Simulation summary

With r2SCAN, we obtain for ordered CaIn0.2Ga0.8 in #123 an unscreened Drude plasma frequency ħω_p of 6.22 eV, a minimum unscreened plasma energy over polarizations of 6.02 eV, an energy of the lowest plasmon mode of 11.30 eV, a plasmonic figure of merit −ε′/ε″ at 633 nm of 1.0, a total solar absorptance of an opaque surface of 31 % and a fraction of daylight transmitted by a 10-nm-thick film of 41 %.
With r2SCAN, we obtain for OsYbO3 in #63 an unscreened Drude plasma frequency ħω_p of 1.29 eV, an energy of the lowest plasmon mode of 10.68 eV, a total solar absorptance of an opaque surface of 78 %, a fraction of daylight transmitted by a 10-nm-thick film of 80 % and a ⟨ε_2^inter⟩ (800–2500 nm) of 4.3.
With r2SCAN, we obtain for CoTi3Zr3As2 in #189 an unscreened Drude plasma frequency ħω_p of 2.76 eV, a minimum unscreened plasma energy over polarizations of 1.83 eV, an energy of the lowest plasmon mode of 18.18 eV, a total solar absorptance of an opaque surface of 45 %, a fraction of daylight transmitted by a 10-nm-thick film of 28 % and a width of the energy range where the principal components of Re ε differ in sign of 0.00 eV.
Calculations on Rh2SrSb2 in #139 with r2SCAN yield an unscreened Drude plasma frequency ħω_p of 3.92 eV, a minimum unscreened plasma energy over polarizations of 3.68 eV, an energy of the lowest plasmon mode of 12.01 eV, a total solar absorptance of an opaque surface of 48 %, a fraction of daylight transmitted by a 10-nm-thick film of 35 % and a width of the energy range where the principal components of Re ε differ in sign of 0.00 eV.
With r2SCAN, we obtain for CoMoB in #62 an unscreened Drude plasma frequency ħω_p of 2.02 eV, a minimum unscreened plasma energy over polarizations of 1.84 eV, a total solar absorptance of an opaque surface of 38 %, a fraction of daylight transmitted by a 10-nm-thick film of 14 % and a ⟨ε_2^inter⟩ (800–2500 nm) of 53.
With r2SCAN, we obtain for Ga3Cu4NiCa2 in #115 an unscreened Drude plasma frequency ħω_p of 5.76 eV, a minimum unscreened plasma energy over polarizations of 4.29 eV, an energy of the lowest plasmon mode of 13.18 eV, a plasmonic figure of merit −ε′/ε″ at 633 nm of 1.1, a total solar absorptance of an opaque surface of 26 % and a fraction of daylight transmitted by a 10-nm-thick film of 33 %.
Calculations on AlAuSrBa in #160 with r2SCAN+rVV10 yield an unscreened Drude plasma frequency ħω_p of 2.88 eV, a minimum unscreened plasma energy over polarizations of 2.01 eV, an energy of the lowest plasmon mode of 8.00 eV, a plasmonic figure of merit −ε′/ε″ at 633 nm of 0.80, a total solar absorptance of an opaque surface of 38 % and a fraction of daylight transmitted by a 10-nm-thick film of 49 %.
Calculations on Ir3Te4Se2 in #12 with r2SCAN yield an unscreened Drude plasma frequency ħω_p of 1.80 eV, a minimum unscreened plasma energy over polarizations of 1.03 eV, an energy of the lowest plasmon mode of 20.45 eV, a threshold photon energy ħω_ib for interband absorption of 0.54 eV, a total solar absorptance of an opaque surface of 53 % and a fraction of daylight transmitted by a 10-nm-thick film of 25 %.
With r2SCAN, we obtain for TiFeNiPt in Pmmm an unscreened Drude plasma frequency ħω_p of 3.78 eV, an energy of the lowest plasmon mode of 11.93 eV, a total solar absorptance of an opaque surface of 39 %, a fraction of daylight transmitted by a 10-nm-thick film of 10 %, a width of the energy range where the principal components of Re ε differ in sign of 0.00 eV and a ⟨ε_2^inter⟩ (800–2500 nm) of 27.
Calculations on Sc2Ni6C in P4/mmm with r2SCAN yield an unscreened Drude plasma frequency ħω_p of 2.81 eV, a minimum unscreened plasma energy over polarizations of 2.16 eV, an energy of the lowest plasmon mode of 10.84 eV, a plasmonic figure of merit −ε′/ε″ at 633 nm of 0.22, a total solar absorptance of an opaque surface of 44 % and a fraction of daylight transmitted by a 10-nm-thick film of 24 %.
Calculations on Sc3Ir2 in P-3m1 with r2SCAN yield an unscreened Drude plasma frequency ħω_p of 3.88 eV, a minimum unscreened plasma energy over polarizations of 3.41 eV, an energy of the lowest plasmon mode of 12.20 eV, a total solar absorptance of an opaque surface of 49 %, a fraction of daylight transmitted by a 10-nm-thick film of 19 % and a width of the energy range where the principal components of Re ε differ in sign of 0.00 eV.
Calculations on ZnPt4Mg2Si3 in #115 with r2SCAN yield an unscreened Drude plasma frequency ħω_p of 4.44 eV, a minimum unscreened plasma energy over polarizations of 3.89 eV, an energy of the lowest plasmon mode of 19.03 eV, a plasmonic figure of merit −ε′/ε″ at 633 nm of 0.46, a total solar absorptance of an opaque surface of 35 % and a fraction of daylight transmitted by a 10-nm-thick film of 27 %.
Calculations on GaZn3Mg4 in #166 with r2SCAN yield an unscreened Drude plasma frequency ħω_p of 8.61 eV, a minimum unscreened plasma energy over polarizations of 8.55 eV, an energy of the lowest plasmon mode of 12.34 eV, a plasmonic figure of merit −ε′/ε″ at 633 nm of 3.4, a total solar absorptance of an opaque surface of 14 % and a fraction of daylight transmitted by a 10-nm-thick film of 29 %.
With r2SCAN, we obtain for Ga3PtZr4 in #25 an unscreened Drude plasma frequency ħω_p of 3.04 eV, a minimum unscreened plasma energy over polarizations of 1.85 eV, an energy of the lowest plasmon mode of 15.66 eV, a plasmonic figure of merit −ε′/ε″ at 633 nm of 0.07, a total solar absorptance of an opaque surface of 44 % and a fraction of daylight transmitted by a 10-nm-thick film of 30 %.
With r2SCAN, we obtain for Sn2Pd4YLa in #166 an unscreened Drude plasma frequency ħω_p of 5.13 eV, a minimum unscreened plasma energy over polarizations of 4.17 eV, an energy of the lowest plasmon mode of 12.18 eV, a plasmonic figure of merit −ε′/ε″ at 633 nm of 0.14, a total solar absorptance of an opaque surface of 44 % and a fraction of daylight transmitted by a 10-nm-thick film of 45 %.
With r2SCAN, we obtain for Al4YLa3 in #123 an unscreened Drude plasma frequency ħω_p of 3.00 eV, a minimum unscreened plasma energy over polarizations of 2.43 eV, an energy of the lowest plasmon mode of 12.27 eV, a plasmonic figure of merit −ε′/ε″ at 633 nm of 0.26, a total solar absorptance of an opaque surface of 38 % and a fraction of daylight transmitted by a 10-nm-thick film of 19 %.
With r2SCAN, we obtain for ErAgSn in P63mc an unscreened Drude plasma frequency ħω_p of 2.02 eV, a minimum unscreened plasma energy over polarizations of 1.40 eV, an energy of the lowest plasmon mode of 13.19 eV, a total solar absorptance of an opaque surface of 50 %, a fraction of daylight transmitted by a 10-nm-thick film of 17 % and a width of the energy range where the principal components of Re ε differ in sign of 0.01 eV.
With r2SCAN, we obtain for Ag4CuMg5 in #123 an unscreened Drude plasma frequency ħω_p of 8.35 eV, a minimum unscreened plasma energy over polarizations of 8.17 eV, an energy of the lowest plasmon mode of 8.55 eV, a plasmonic figure of merit −ε′/ε″ at 633 nm of 0.62, a total solar absorptance of an opaque surface of 18 % and a fraction of daylight transmitted by a 10-nm-thick film of 20 %.
With r2SCAN, we obtain for AlGa3In4Ba2 in #115 an unscreened Drude plasma frequency ħω_p of 3.53 eV, a minimum unscreened plasma energy over polarizations of 2.31 eV, an energy of the lowest plasmon mode of 11.21 eV, a total solar absorptance of an opaque surface of 38 %, a fraction of daylight transmitted by a 10-nm-thick film of 15 % and a width of the energy range where the principal components of Re ε differ in sign of 0.10 eV.
With r2SCAN, we obtain for GaBaGe in #194 an unscreened Drude plasma frequency ħω_p of 3.28 eV, a minimum unscreened plasma energy over polarizations of 2.63 eV, an energy of the lowest plasmon mode of 11.32 eV, a total solar absorptance of an opaque surface of 58 %, a fraction of daylight transmitted by a 10-nm-thick film of 29 % and a width of the energy range where the principal components of Re ε differ in sign of 0.00 eV.
With r2SCAN, we obtain for YPt5 in Cmmm an unscreened Drude plasma frequency ħω_p of 4.52 eV, a minimum unscreened plasma energy over polarizations of 3.90 eV, an energy of the lowest plasmon mode of 12.84 eV, a plasmonic figure of merit −ε′/ε″ at 633 nm of 0.10, a total solar absorptance of an opaque surface of 37 % and a fraction of daylight transmitted by a 10-nm-thick film of 20 %.
Calculations on Ba2AgZn3Bi4 in P-4m2 with r2SCAN+rVV10 yield an unscreened Drude plasma frequency ħω_p of 4.57 eV, a minimum unscreened plasma energy over polarizations of 0.94 eV, an energy of the lowest plasmon mode of 11.12 eV, a total solar absorptance of an opaque surface of 46 %, a fraction of daylight transmitted by a 10-nm-thick film of 22 % and a width of the energy range where the principal components of Re ε differ in sign of 0.56 eV.
With r2SCAN, we obtain for Ni3Sb2Se2 in C2/m an unscreened Drude plasma frequency ħω_p of 3.59 eV, a minimum unscreened plasma energy over polarizations of 2.92 eV, an energy of the lowest plasmon mode of 19.05 eV, a plasmonic figure of merit −ε′/ε″ at 633 nm of 0.05, a total solar absorptance of an opaque surface of 43 % and a fraction of daylight transmitted by a 10-nm-thick film of 25 %.
Calculations on Ga2AgIr2 in #127 with r2SCAN yield an unscreened Drude plasma frequency ħω_p of 4.74 eV, a minimum unscreened plasma energy over polarizations of 4.64 eV, an energy of the lowest plasmon mode of 14.46 eV, a plasmonic figure of merit −ε′/ε″ at 633 nm of 0.34, a total solar absorptance of an opaque surface of 42 % and a fraction of daylight transmitted by a 10-nm-thick film of 33 %.
Calculations on Ni2Ta3Hf in #42 with r2SCAN yield an unscreened Drude plasma frequency ħω_p of 3.60 eV, a minimum unscreened plasma energy over polarizations of 3.30 eV, an energy of the lowest plasmon mode of 19.74 eV, a plasmonic figure of merit −ε′/ε″ at 633 nm of 0.20, a total solar absorptance of an opaque surface of 37 % and a fraction of daylight transmitted by a 10-nm-thick film of 20 %.
Calculations on InRu5Ta4 in #123 with r2SCAN yield an unscreened Drude plasma frequency ħω_p of 3.87 eV, a minimum unscreened plasma energy over polarizations of 1.16 eV, an energy of the lowest plasmon mode of 16.48 eV, a total solar absorptance of an opaque surface of 45 %, a fraction of daylight transmitted by a 10-nm-thick film of 17 % and a width of the energy range where the principal components of Re ε differ in sign of 0.00 eV.
With r2SCAN, we obtain for Ta5InS8 in #12 an unscreened Drude plasma frequency ħω_p of 2.39 eV, a minimum unscreened plasma energy over polarizations of 1.17 eV, an energy of the lowest plasmon mode of 21.44 eV, a total solar absorptance of an opaque surface of 59 %, a fraction of daylight transmitted by a 10-nm-thick film of 40 % and a width of the energy range where the principal components of Re ε differ in sign of 0.06 eV.
With r2SCAN, we obtain for AuPd2Y in #123 an unscreened Drude plasma frequency ħω_p of 3.32 eV, an energy of the lowest plasmon mode of 8.55 eV, a total solar absorptance of an opaque surface of 45 %, a fraction of daylight transmitted by a 10-nm-thick film of 22 %, a width of the energy range where the principal components of Re ε differ in sign of 0.00 eV and a ⟨ε_2^inter⟩ (800–2500 nm) of 27.
With r2SCAN, we obtain for SnCuY in #62 an unscreened Drude plasma frequency ħω_p of 2.34 eV, a minimum unscreened plasma energy over polarizations of 1.77 eV, an energy of the lowest plasmon mode of 13.88 eV, a total solar absorptance of an opaque surface of 50 %, a fraction of daylight transmitted by a 10-nm-thick film of 29 % and a width of the energy range where the principal components of Re ε differ in sign of 0.00 eV.
With r2SCAN, we obtain for InMg2Sc in #38 an unscreened Drude plasma frequency ħω_p of 3.86 eV, a minimum unscreened plasma energy over polarizations of 3.57 eV, an energy of the lowest plasmon mode of 12.10 eV, a plasmonic figure of merit −ε′/ε″ at 633 nm of 0.27, a total solar absorptance of an opaque surface of 40 % and a fraction of daylight transmitted by a 10-nm-thick film of 24 %.
Calculations on ordered MgIn0.5Al0.5 in #123 with r2SCAN yield an unscreened Drude plasma frequency ħω_p of 9.09 eV, a minimum unscreened plasma energy over polarizations of 8.19 eV, an energy of the lowest plasmon mode of 12.27 eV, a plasmonic figure of merit −ε′/ε″ at 633 nm of 1.0, a total solar absorptance of an opaque surface of 17 % and a fraction of daylight transmitted by a 10-nm-thick film of 11 %.
Calculations on AuCaBaTe3 in #63 with r2SCAN+rVV10 yield an unscreened Drude plasma frequency ħω_p of 2.05 eV, a minimum unscreened plasma energy over polarizations of 1.59 eV, an energy of the lowest plasmon mode of 12.91 eV, a total solar absorptance of an opaque surface of 73 %, a fraction of daylight transmitted by a 10-nm-thick film of 85 % and a width of the energy range where the principal components of Re ε differ in sign of 0.00 eV.